| compound | case | functional | remark | result |
|---|---|---|---|---|
| amorphous SiO2 film surface with an areal OH density of 4.1/nm² | reaction Ru(tmm)(CO)3 → Ru(tmm)(CO)2* + CO (Ru(tmm)(CO)3 = tricarbonyl(trimethylenemethane)ruthenium) at a full inhibitor layer of HCOOH (bound by HCOOH + OH* → CHO2* + H2O; 4.1 per nm²), cell footprint 1.45 nm², gas pressure set to 10 Pa | transition-state theory on rev-vdW-DF2//r²SCAN+rVV10 | not checked against measurements; an unconfirmed saddle; one patch of a glass that a learned potential made; the slab has a lower form; with estimated vibrations | Arrhenius activation energy for reaction from the adsorbed state (250 °C) 1.77 eV; lg(k/s⁻¹) for the reaction starting from the adsorbed state, 250 °C -5.1; log10 of the rate constant of the reverse reaction in s⁻¹ at 250 °C 11.9; log10 of the reaction probability at 250 °C -19.3 |
| am-InGaZnO4 | In atom (bonded to 5 O; to 6 O without the defect; 2.15 Å from the defect) at an O vacancy (charge +2; the missing O was bonded to 3 In and 1 Ga; nearest metals In at 2.2 Å, Ga at 2.4 Å, In at 2.4 Å, In at 2.6 Å and Ga at 3.4 Å) | HSE06 on r²SCAN geometries | such values missed their lab check, which had only other elements; a learned potential made the glass | ¹¹⁵In NMR quadrupolar coupling parameter C_Q 248 MHz |
| hydroxylated (0001) surface of α-Al2O3 with a bridging OH density of 15.3 nm⁻² | reaction OH* + CF3COOH → O2CCF3* + H2O (surface group's replacement), 1.37 nm² surface cell | r²SCAN+rVV10 | - | ΔZPE of reaction (separated reactants → separated products) -0.12 eV |
| SiH3(NiPr2) adsorbed on the clean Ru(0001) surface | molecular adsorbate, areal density 0.99 nm⁻² | r²SCAN+rVV10 | at best metastable, as a reacted form is lower in r2SCAN+rVV10 | surface deformation energy 0.02 eV; molecular deformation energy on adsorption 0.24 eV; interaction energy of the deformed adsorbate and surface -1.32 eV; E_ads,nl (nonlocal dispersion part of the adsorption energy) -0.73 eV |